{"formula": "Zr2Co", "sg": "I4/mcm", "xc": "r²SCAN", "per-axis rms displacement of Zr atoms from equilibrium at 298 K [Å]": 0.084, "per-axis rms displacement of Co atoms from equilibrium at 298 K [Å]": 0.089}
{"formula": "Gd2S3-type scandium(III) oxide", "xc": "r²SCAN", "electron Fröhlich parameter αe": 2.04, "polaron binding energy for electrons [meV]": 158, "polaron mass for electrons [m0]": 1.3, "mean energy of the longitudinal polar phonons [meV]": 75}
{"formula": "Rb2ZrF6", "sg": "P-3m1", "case": "electrons", "xc": "HSE06 + spin-orbit coupling", "remark": "The electrons are so heavy that they may hop rather than move in bands, which the calculation assumes", "thermopower at 900 K for a doping level of 1e+18 cm⁻³ [μV/K]": -851, "thermopower at 900 K for a doping level of 1e+19 cm⁻³ [μV/K]": -652, "thermopower at 900 K for a doping level of 1e+20 cm⁻³ [μV/K]": -454, "thermopower at 900 K for a doping level of 1e+21 cm⁻³ [μV/K]": -256}
{"formula": "trigonal ordered CdTe0.5Se0.5", "sg": "No. 156", "case": "T/K = 300", "xc": "r²SCAN+rVV10", "grain-interior phonon thermal conductivity parallel to a at 100 nm grain size [W/mK]": 2.0, "intragrain lattice thermal conductivity along b for a grain size of 100 nm [W/mK]": 2.0, "grain-interior phonon thermal conductivity parallel to c at 100 nm grain size [W/mK]": 1.7}